crystal  symmetry  system  experimental value  method  remark  result
PtSeTe  P3m1, trigonal  -  -  DFT (PBE)  doubtful  average DOS within approximately ±0.4 eV of the Fermi level 0.318 states/eV per atom
ordered ZnS0.8Te0.2  Cm, monoclinic  selenium incorporated on the sulfur sublattice (site 2 of 4), 1 in 12  -  AM05  doubtful: it includes the strain energy of another functional's geometry  substitution energy 0.42 eV
ordered Sn0.25Si0.75C  P3m1, trigonal  scandium incorporated on the tin sublattice, under +1.5% of biaxial strain in the (0001) plane (on the ordered crystal's own axes), 1 in 4  -  DFT (PBE)  doubtful: the moment doesn't fit the electron count, so bands are partly filled on this k-mesh  calculated maximum gap around the Fermi energy 1.650 eV; calculated gap between the highest occupied and lowest unoccupied levels 0.000 eV
BAl2P2As  Imm2, orthorhombic  (100) facet, 9.2 Å film  -  r2SCAN meta-GGA  -  average nearest-neighbour interatomic distance 2.115 Å; slab thickness d between the centres of the outermost atoms 7.737 Å; shortest interatomic distance 1.916 Å
TiPdSi2  Pmc21, orthorhombic  -  -  DFT (PBE)  -  average DOS within approximately ±0.2 eV of the Fermi level 0.426 states/eV per atom
ScAgGe  P31m, trigonal  aluminum incorporated on the germanium sublattice (next to 6 Ag and 3 Sc), 1 in 18  -  SevenNet-l3i5 (machine-learned potential)  -  substitution energy 0.19 eV
MgVPBr  P4/mmm, tetragonal  neutral vacancy on the phosphorus sublattice, 32-atom cell  -  PW91  -  total spin magnetic moment of the cell 0.001 Bohr magnetons; maximum local spin moment 2.777 Bohr magnetons
β-silicon nitride  P63/m, hexagonal  (0001) facet, 7.3 Å film  Si3N4 (amorphous): electron affinity 2 eV  r2SCAN meta-GGA  -  EA 3.71 eV